First-principles data

Crystal & Space group & Case & Method & Remark & Result \\
\hline
alpha-quartz O2Si & P3221 & vacancy-hydrogen pair (V_Si–H_i), charge +1, spin 1, about C1 symmetry, nucleus: O with 2 Si at 1.69 to 1.70 Å, part of the defect, 2.87 Å from the atom with the most spin & PBEsol on HSE06 geometries & - & isotropic ¹⁷O hyperfine coupling a 0.92 MHz; axial ¹⁷O hyperfine coupling b (A∥ = a + 2b) -0.24 MHz; quadrupole coupling eQVzz/h of ¹⁷O -7.29 MHz; net spin on the atom (in its Voronoi cell) 0.002 electrons \\
monoclinic HfO2 & - & chromium incorporated on the hafnium sublattice (Cr_Hf), charge -1, spin 3/2, about C1 symmetry, nucleus: O with 1 Cr at 1.92 Å and 2 Hf at 2.02 to 2.11 Å, 1.92 Å from the atom with the most spin & r²SCAN on HSE06 geometries & in a test radical the isotropic part was over 25% off the all-electron value & isotropic ¹⁷O hyperfine coupling a 1.33 MHz; axial ¹⁷O hyperfine coupling b (A∥ = a + 2b) 1.67 MHz \\